Computed values

When the (100) surface of rutile CrO2 in P42/mnm (11.0 Å film) is calculated with rev-vdW-DF2+U, the magnetic moment is 0.7 μB/atom. We ran HSE06 on a thin film exposing the (101) face of Sr2Ag (approx. thickness 10 Å, In instead of the outermost Sr) and found that its work function Φ is 3.2 eV. We ran HISS on the point defect Pt_Fe^0 in Fe3PtNi4 in R-3m (periodic cell with 32 atoms) (remark: doubtful) and found that its total magnetization of the cell is 49.84 Bohr magnetons. When the (110) surface of MgZr3Pt2PdAl2 in Amm2 (6.9 Å film) is calculated with r²SCAN+SOC, the work function Φ is 3.6 eV. We ran MACE-MPA-0 (machine-learned potential) on the (001) surface of LaPtGa2 in Cmcm (8.6 Å film) and found that its surface energy per unit area is 1.0 J/m^2. We ran LDA on Ca2Rh3As in R-3m and found that its average DOS within approximately ±0.4 eV of the Fermi level is 0.569 states/eV per atom. We ran HSE06+D3(BJ) on a sheet of Hf3S2SeTe3 in P31m (3 layers) (remark: doubtful: this k-mesh is coarse for a metal) and found that its ionization energy is 5.0 eV. When a neutral Te-on-Se antisite in a sheet of In2TeSe (36-atom cell) is calculated with HSE06 (remark: doubtful), the ionization energy is 6.1 eV. We ran HISS on the ScZr3In3 (0001) surface in P6_3/m (t_film = 4.9 Å) (remark: doubtful: it includes the strain energy of another functional's geometry) and found that its surface energy per unit area is 1.3 J/m^2. When CaLa4Se5 in I4/m is calculated with GGA-PBEsol, the average DOS within approximately ±0.4 eV of the Fermi level is 0.512 states/eV per atom. When Ba2TiSnO6 in P4/mmm is calculated with r²SCAN, the Voigt–Reuss–Hill shear modulus is 108.8 GPa, the isotropic Young's modulus in the Voigt–Reuss–Hill (VRH) scheme is 268.8 GPa, the elastic stiffness constant C11 is 320.1 GPa, the elastic stiffness constant C12 is 86.96 GPa, the elastic stiffness constant C13 is 102.1 GPa and the elastic stiffness constant C33 is 297.8 GPa. When the YPtZnAl2 (1 0 0) surface in I4mm (t_film = 12.2 Å) is calculated with LDA (remark: doubtful: it includes the strain energy of another functional's geometry), the surface energy per unit area is 1.6 J/m^2. We ran r²SCAN on the point defect Er_Nb in wolframite indium orthoniobate (substituted fraction x = 1/4) and found that its total magnetization of the cell is 5 Bohr magnetons and its highest spin magnetic moment among all atomic sites is 3.138 Bohr magnetons. We ran HSE06 on the point defect Zn_i^0 in CdZn5SSe5 in Cm (pure-element reservoirs, 36-atom supercell) and found that its formation energy is 2.6 eV. When the Au4InSn2 (0 1 0) surface in Pbam (t_film = 5.2 Å) is calculated with GGA-PBEsol (remark: doubtful), the average DOS within approximately ±0.2 eV of the Fermi level is 0.344 states/eV per atom. We ran HSE06 on strontium orthogermanate (Sr2GeO4) in P2_1/c and found that its calculated widest gap in the density of states around E_F is 5.486 eV and its calculated E_gap (HOMO-LUMO) is 5.486 eV. We ran GGA-PBEsol on the point defect Ir_Co in Mn3CoSi4 in R3 (substituted fraction x = 1/4) and found that its substitution energy E_sub is 0.1 eV. We ran vdW-DF-cx on Tl2LiAgI2Cl2 in Pmm2 and found that its mean atomic volume is 31 A^3/atom. When the HfAuAg (1 1 0) surface in P4/mmm (t_film = 9.9 Å) is calculated with GGA-PBEsol, the average DOS within approximately ±0.2 eV of the Fermi level is 0.463 states/eV per atom. We ran LDA on InAl2N3 in Cm (remark: doubtful: it includes the strain energy of another functional's geometry) and found that its formation enthalpy is -1.2 eV/atom. When BaSrIrAl in Cm is calculated with GGA-PBEsol, the average DOS within approximately ±0.4 eV of the Fermi level is 0.829 states/eV per atom, the Voigt–Reuss–Hill shear modulus is 7.59 GPa, the isotropic Young's modulus in the Voigt–Reuss–Hill (VRH) scheme is 20.62 GPa, the polycrystalline Poisson's ratio ν (Hill average) is 0.359, the polycrystalline longitudinal sound velocity is 2.505 km/s and the aggregate shear-wave velocity V_S is 1.175 km/s. We ran r²SCAN+D3(BJ)-ATM on the point defect Sr_Ba^0 in BaSrSi in Pnma (pure-element reservoirs, 24-atom supercell) and found that its formation energy is 0.1 eV. We ran GGA-PBEsol on a neutral Pd vacancy (site 4 of 5) in Pd14InSb in P4/mmm (32-atom cell, from the pure elements) and found that its formation energy is 1.7 eV. When a thin film exposing the (10-10) face of Pd6Sn2Si (thickness: approx. 12 Å, indexing: ordered cell, substitution: Ag for outermost Pd) is calculated with HSE06, the average DOS within approximately ±0.2 eV of the Fermi level is 0.232 states/eV per atom. We ran HSE06 on the (100) surface of Nb3Al2 in P4/mbm (7.0 Å film) and found that its calculated energy gap is 0.0 eV. When the Nb3Ni2 (1 1 0) surface in I4/mmm (t_film = 9.0 Å) is calculated with rev-vdW-DF2, the work function Φ is 4.6 eV. When Fe3RuAl12 in Amm2 is calculated with GGA-PBEsol, the spectral reflectance at 589 nm is 49.54 %, the n(589 nm) is 4.824, the Im(ñ) at 589 nm is 2.078, the n(193 nm) is 1.003 and the Im(ñ) at 193 nm is 2.651. We ran GGA-PBEsol on In substituting for Ge (site 1 of 2) in LaGe2TaO8 in I-4 (1 in 4) and found that its total magnetization of the cell is 1 Bohr magnetons and its highest spin magnetic moment among all atomic sites is 0.459 Bohr magnetons. We ran r²SCAN on BaMg4Pd in Pmma and found that its unit-cell edge length a is 9.003 Å, its cell parameter along the b axis is 4.348 Å and its lattice constant c is 8.130 Å. We ran PET-OMat-S+D3(BJ) (machine-learned potential) on Zr2I2BrCl in P1 and found that its mean atomic volume is 28 A^3/atom. We ran r²SCAN on the NbCoP (1 0 0) surface in Pnma (t_film = 9.1 Å) and found that its average nearest-neighbor distance ⟨d_NN⟩ is 2.304 Å, its height difference between the highest and lowest nuclei in the film is 8.715 Å and its minimum atomic pair distance r_min is 2.109 Å. When a thin film exposing the (0001) face of Ti6Bi2N (thickness: approx. 14 Å, indexing: ordered cell, substitution: Sb for outermost Bi) is calculated with r²SCAN, the spin polarization P close to the Fermi level is 7.39 % and the highest spin magnetic moment among all atomic sites is 0.902 Bohr magnetons.